First-principles data

zinc-blende GaSb (space group F-43m); PET-OMAD-S (machine-learned potential); cell volume per atom: 28.5 Å³/atom